* rock-salt SrS (space group Fm-3m), ε = +2.4% along [111], all other strain components zero: r2SCAN meta-GGA direction-averaged hole mass mh (harmonic mean) 0.576 m_0
* Zn2SeTe (space group P-4m2), ε = +3% along [001], all other strain components zero: r2SCAN+rVV10 direction-averaged hole mass mh (harmonic mean) 0.238 m_0
* LiBGeSe4 (space group I-4): WC (remark: doubtful) direction-averaged hole mass mh (harmonic mean) 0.690 m_0
* ScAlN2 (space group R-3m), under biaxial strain of +0.8% in the (0001) plane: GLLB-SC direction-averaged hole mass mh (harmonic mean) 0.581 m_0
* YScAlN3 (space group P3m1): DFT (PBEsol) (remark: doubtful: the gap is so narrow that the bands may be inverted) direction-averaged hole mass mh (harmonic mean) 0.418 m_0
* tetragonal PbTiO3 (space group P4mm): DFT (PBEsol) direction-averaged hole mass mh (harmonic mean) 0.479 m_0
* CaF2 (space group Fm-3m), +2% biaxial strain in the (111) plane: DFT (PBEsol) direction-averaged hole mass mh (harmonic mean) 1.947 m_0, energy relative to the unstrained structure 3.585 meV per atom, mean in-plane stress (negative in compression) 2.496 GPa
* rock-salt KH: DFT (PBE) direction-averaged hole mass mh (harmonic mean) 1.240 m_0, shear modulus (VRH average) 10.59 GPa, Hill Young's modulus EH 25.29 GPa, elastic constant C11 28.45 GPa, elastic constant C12 6.42 GPa
* NaBr (space group Fm-3m), on the lattice of NaCl: revTPSS direction-averaged hole mass mh (harmonic mean) 0.858 m_0
* MgO (space group Fm-3m), ε = +1.6% along [001], all other strain components zero: LAK direction-averaged hole mass mh (harmonic mean) 0.913 m_0, energy relative to the unstrained structure 1.955 meV per atom, axial stress under uniaxial loading (tensile positive) 4.554 GPa
* CaZn2As2 (space group P-3m1), at 4 GPa: WC direction-averaged hole mass mh (harmonic mean) 0.150 m_0
* antifluorite Li2O, under biaxial strain of +2% in the (001) plane: DFT (PBEsol) direction-averaged hole mass mh (harmonic mean) 1.308 m_0, energy relative to the unstrained structure 4.377 meV per atom, mean in-plane stress (negative in compression) 4.262 GPa
* BN (space group F-43m), external pressure of 2 GPa: PBE+D3 direction-averaged hole mass mh (harmonic mean) 0.522 m_0
* HfSiC2 (space group P3m1), under biaxial strain of -1.6% in the (0001) plane: TASK direction-averaged hole mass mh (harmonic mean) 0.590 m_0
* calcite CaCO3, ε_[0001] = -1.5%, uniaxial: r2SCAN meta-GGA direction-averaged hole mass mh (harmonic mean) 2.641 m_0
* wurtzite BP (space group P63mc): SCAN direction-averaged hole mass mh (harmonic mean) 0.352 m_0
* HfSnS4 (space group I-4): DFT (PBE) (remark: doubtful: it relaxed to a cell whose proportions differ from the given one's by over 8%) direction-averaged hole mass mh (harmonic mean) 1.533 m_0
* alpha-BeSO4, under biaxial strain of +1.2% in the (001) plane: DFT-LDA (remark: doubtful) direction-averaged hole mass mh (harmonic mean) 3.921 m_0
* wurtzite SiGe (space group P63mc), +1.2% biaxial strain in the (0001) plane: DFT (PBEsol) (remark: doubtful: the gap is so narrow that the bands may be inverted) direction-averaged hole mass mh (harmonic mean) 0.159 m_0
* PbZnS2 (space group P-4m2), at the lattice parameters of CdZnS2: SCAN direction-averaged hole mass mh (harmonic mean) 0.419 m_0
* Li3As (space group Fm-3m), at the lattice parameters of Li3Sb: DFT (PBEsol) direction-averaged hole mass mh (harmonic mean) 0.356 m_0
* B2NP (space group I-42d), (110) plane strained biaxially by +1.5%, remaining dimensions unchanged: vdW-DF-C09 direction-averaged hole mass mh (harmonic mean) 0.629 m_0
* wurtzite BeO (space group P6_3mc): LDA (VWN) direction-averaged hole mass mh (harmonic mean) 1.041 m_0
* Al2PSb (space group P-4m2), external pressure of 4 GPa: DFT (PBEsol) direction-averaged hole mass mh (harmonic mean) 0.251 m_0
* Rb2PtC2 (space group P-3m1), under biaxial strain of +1.5% in the (0001) plane: DFT (PBEsol) (remark: doubtful) direction-averaged hole mass mh (harmonic mean) 0.439 m_0
* rock-salt AgCl (space group Fm-3m), at 2 GPa: DFT-LDA direction-averaged hole mass mh (harmonic mean) 0.557 m_0, shear modulus (VRH average) 8.70 GPa, Hill Young's modulus EH 25.19 GPa, elastic constant C11 116.9 GPa, elastic constant C12 61.35 GPa; vs experiment: AgCl (Fm-3m) at ambient pressure: shear modulus = 7.1 GPa, Young's modulus = 20 GPa, C11 = 58.6 GPa (295 K), C12 = 36 GPa (single crystal, 298 K)
* wurtzite AlN (space group P63mc), +2% biaxial strain in the (0001) plane, other dimensions held: DFT (PBEsol) direction-averaged hole mass mh (harmonic mean) 0.630 m_0, energy relative to the unstrained structure 12.13 meV per atom, mean in-plane stress (negative in compression) 9.476 GPa
* NaN3 (space group R-3m), at 5 GPa: PBEsol+D3(BJ) direction-averaged hole mass mh (harmonic mean) 1.889 m_0
* GeSiC2 (space group P-4m2), ε_[001] = +1%, uniaxial: DFT (PBE) direction-averaged hole mass mh (harmonic mean) 0.412 m_0
* antifluorite Rb2S: r2SCAN+rVV10 (remark: doubtful) direction-averaged hole mass mh (harmonic mean) 2.719 m_0
* wurtzite CdSe (space group P63mc): DFT (PBEsol) direction-averaged hole mass mh (harmonic mean) 0.165 m_0, shear modulus (VRH average) 14.81 GPa, Hill Young's modulus EH 40.60 GPa, elastic constant C11 73.00 GPa, elastic constant C12 44.56 GPa; vs experiment: hole mass = 0.6 m_e, shear modulus = 15.3 GPa, Young's modulus = 42 GPa, C11 = 74.1 GPa, C12 = 45.2 GPa (hexagonal, single crystal, constant electric field)
* LiF (space group Fm-3m), at 3 GPa: DFT-LDA (remark: doubtful: the pseudopotential, basis or grid may have caused an error) direction-averaged hole mass mh (harmonic mean) 2.532 m_0